Computed values

Q: What does HSE06 give for the Ta4Ru(1 0 0) surface in I4/m (slab thickness = 7.2 Å)?
A: The electron work function is 3.87 eV.

Q: What does PBEsol give for the (100) surface of Zr2TiSi2 in P4/mbm (13.6 Å film)?
A: The electron work function is 3.56 eV.

Q: What does r2SCAN give for the Hf2MoPd(1 1 0) surface in Fm-3m (slab thickness = 6.9 Å)?
A: The electron work function is 4.28 eV.

Task: estimate the PBEsol result for a thin film exposing the (101) face of Ca2LaAu2 (roughly 8 angstroms thick, using the ordered phase's crystallographic axes, outermost calcium atoms replaced by magnesium).
Answer: electron work function 3.15 eV

Q: What does PBEsol give for a thin film exposing the (001) face of ScZr8 (roughly 9 angstroms thick)?
A: The electron work function is 3.88 eV.

Task: estimate the r²SCAN+SOC result for the Sr2Au(0 0 1) surface in Pnnm (slab thickness = 6.7 Å).
Answer: electron work function 2.72 eV

Q: What does PBEsol+SOC give for a two-dimensional (2D) nanosheet of FePd2O6 in P-31m (layer count 2) (remark: doubtful)?
A: The electron work function is 6.99 eV.

Q: What does MS-B86bl give for the YPt2In(1 0 0) surface in P21/m (slab thickness = 10.5 Å)?
A: The electron work function is 3.44 eV.

Q: What does PBEsol give for the (001) surface of NbVB in I4/mmm (19.5 Å film)?
A: The electron work function is 3.73 eV.

Task: estimate the r²SCAN+SOC result for the (010) surface of Hf2Ta3Si4 in P21/c (10.2 Å film).
Answer: electron work function 3.69 eV

Task: estimate the r²SCAN+rVV10 result for the CrWN2(11-20) surface in R3m (slab thickness = 8.5 Å) (remark: not the ground state).
Answer: electron work function 4.67 eV

Task: estimate the LDA result for the (100) surface of HfTaC2 in P4/nmm (9.6 Å film).
Answer: electron work function 4.10 eV

Task: estimate the AM05 result for the TiAl(0 1 0) surface in Pmma (slab thickness = 17.4 Å).
Answer: electron work function 3.59 eV

Task: estimate the HISS result for a thin film exposing the (100) face of Th2NSbO (ca. 10 Å thick, outermost thorium exchanged for hafnium).
Answer: electron work function 3.69 eV

Task: estimate the SCAN+rVV10 result for the SrCa3Rh(0 0 1) surface in P-1 (slab thickness = 7.0 Å).
Answer: electron work function 2.71 eV

Task: estimate the HSE06 result for the U2Ru2Sn(1 0 0) surface in P4/mbm (slab thickness = 11.2 Å).
Answer: electron work function 3.20 eV

Q: What does r²SCAN+D3(BJ)-ATM give for the (100) surface of SrRuSb2 in P4/nmm (6.5 Å film)?
A: The electron work function is 3.50 eV.

Q: What does PBEsol give for the Hf4FePt(1 0 1) surface in P4/mcc (slab thickness = 6.3 Å)?
A: The electron work function is 3.94 eV.

Q: What does r²SCAN+rVV10 give for the NbFeIrAl(1 1 0) surface in F-43m (slab thickness = 4.3 Å)?
A: The electron work function is 4.58 eV.

Task: estimate the r²SCAN-L result for a two-dimensional (2D) nanosheet of BiTeSe4 in P-1 (layer count 3).
Answer: electron work function 5.81 eV

Task: estimate the BEEF-vdW result for the Nb2Ru6B(1 1 1) surface in Fm-3m (slab thickness = 13.6 Å).
Answer: electron work function 5.16 eV

Task: estimate the SG4 result for the D024 ZrPt3(0001) surface (slab thickness = 11.5 Å).
Answer: electron work function 4.92 eV

Task: estimate the r²SCAN+rVV10 result for the (11-20) surface of Co2Pt2Ni3 in R-3m (5.2 Å film).
Answer: electron work function 4.74 eV

Q: What does PBEsol give for the (100) surface of NiAu5 in C2/m (13.1 Å film)?
A: The electron work function is 5.17 eV.